Simulation summary

With LAK on r2SCAN geometries, we obtain for an In atom (bonded to 4 O; 2.19 Å from the defect) at an O vacancy (charge +2; the missing O was bonded to 3 In; nearest metals In at 2.2 Å, In at 2.2 Å, In at 2.8 Å, In at 3.3 Å and In at 3.6 Å) in amorphous InZnO_x (In/Zn = 2/1) (remark: such values missed their lab check, which had only other elements; a learned potential made the glass; includes a lasting rearrangement of the glass) a QCC C_Q for In-115 of 356 MHz.

Calculations on the gas-phase reaction [GaCl2(OH)]2 → 2 GaCl2(OH) with a collision-limit estimate on PBE0-D3(BJ) (remark: not checked against measurements) yield an upper bound on log10(k∞/s⁻¹) at 200 °C of -1.3, an upper bound on log10(k∞/s⁻¹) at 300 °C of 2.5 and an upper bound on log10(k∞/s⁻¹) at 400 °C of 5.2.

Calculations on the reaction HfCl4 → HfCl3* + Cl* at a full inhibitor layer of trimethylamine (bound by NMe3 → C3H8N* + ½ H2; 3.4 per nm²) on bare W(110) (1.48 nm² cell) with r2SCAN+rVV10 (remark: the inhibitors move aside, over an unknown barrier) yield a QTAIM charge of the reacting W atom at the transition state of 0.01 e, a QTAIM charge of the reacting Hf atom at the transition state of 2.05 e and a QTAIM charge of the reacting Cl atom at the transition state of -0.70 e.

Calculations on a shorted capacitor of wurtzite Al0.67Sc0.33N (0001) between Mo(110) electrodes (6 cation planes thick, ordered alloy with zigzag chains of the rarer cation, bcc Mo strained to fit the film, abrupt single-domain model) with LDA on r2SCAN+rVV10 geometries (remark: the same calculation in r2SCAN+rVV10 missed its lab check; the film is so thin that its interfaces distort its middle; includes any change in the interface's bonding) yield a switching-induced shift of the electron injection barrier (P away from minus toward the electrode) of -0.45 eV.